[r2SCAN+rVV10 with HSE06 band edges] F-43m HoNiSb(100) on I4/mmm Rb2HgO2(001) (remark: 4f levels left out): hole barrier from HoNiSb into Rb2HgO2 = 1.76 eV, electron barrier from Rb2HgO2 into HoNiSb = -1.22 eV
[r2SCAN+rVV10 with HSE06 band edges] CoF2(110) covered by 4H SiC(10-10): hole barrier from SiC into CoF2 = 1.57 eV, electron barrier from CoF2 into SiC = -0.253 eV
[r2SCAN+rVV10 with HSE06 band edges] Sr2NI(10-14) covered by Sr2NBr(10-14): hole barrier from Sr2NBr into Sr2NI = -0.145 eV, electron barrier from Sr2NI into Sr2NBr = -0.0657 eV
[r2SCAN+rVV10 with HSE06 band edges] Si(110) covered by NaI(100), fit 3: hole barrier from NaI into Si = -1.86 eV, electron barrier from Si into NaI = 1.49 eV
[r2SCAN+rVV10 with HSE06 band edges] KN3(100) covered by PtS2(0001): hole barrier from PtS2 into KN3 = 0.571 eV, electron barrier from KN3 into PtS2 = -3.75 eV
[r2SCAN+rVV10 with HSE06 band edges] Na2Se(111) covered by GeSb2Te4(0001): hole barrier from GeSb2Te4 into Na2Se = 0.514 eV, electron barrier from Na2Se into GeSb2Te4 = -2.21 eV
[r2SCAN+rVV10 with HSE06 band edges] AlPO4(10-10) covered by Cr2O3(01-12), fit 2: hole barrier from Cr2O3 into AlPO4 = 4.15 eV, electron barrier from AlPO4 into Cr2O3 = 0.856 eV
[r2SCAN+rVV10 with HSE06 band edges] Ca4Sb2O(001) covered by Ba2ZrO4(001): hole barrier from Ba2ZrO4 into Ca4Sb2O = -3.38 eV, electron barrier from Ca4Sb2O into Ba2ZrO4 = -0.130 eV
[r2SCAN+rVV10 with HSE06 band edges] Gd2O3(110) covered by InAs(110) (remark: 4f levels left out): hole barrier from InAs into Gd2O3 = 2.28 eV, electron barrier from Gd2O3 into InAs = -2.82 eV
[r2SCAN+rVV10 with HSE06 band edges] MgS(100) covered by SrS(100): hole barrier from SrS into MgS = 0.503 eV, electron barrier from MgS into SrS = 0.0851 eV
[r2SCAN+rVV10 with HSE06 band edges] BeO(10-10) covered by CuGaO2(11-20): hole barrier from CuGaO2 into BeO = 3.13 eV, electron barrier from BeO into CuGaO2 = -4.03 eV
[r2SCAN+rVV10 with HSE06 band edges] F-43m AlAs(110) on I-42d AgGaS2(101): hole barrier from AlAs into AgGaS2 = 0.722 eV, electron barrier from AgGaS2 into AlAs = 0.431 eV
[r2SCAN+rVV10 with HSE06 band edges] P63/mmc InGaO3(0001) on P212121 BaSiO3(001): hole barrier from InGaO3 into BaSiO3 = -0.130 eV, electron barrier from BaSiO3 into InGaO3 = -3.29 eV
[r2SCAN+rVV10 with HSE06 band edges] GaAs(111)A covered by KPrTe2(0001), fit 3 (remark: 4f levels left out): hole barrier from KPrTe2 into GaAs = 1.07 eV, electron barrier from GaAs into KPrTe2 = 1.37 eV
[r2SCAN+rVV10 with HSE06 band edges] AlGa3N4(010) [wurtzite (11-20)] covered by cubic ZnS(110), fit 2: hole barrier from ZnS into AlGa3N4 = 0.773 eV, electron barrier from AlGa3N4 into ZnS = 0.445 eV
[r2SCAN+rVV10 with HSE06 band edges] Ca2SiO4(100) covered by SrO(100): hole barrier from SrO into Ca2SiO4 = 1.27 eV, electron barrier from Ca2SiO4 into SrO = 0.114 eV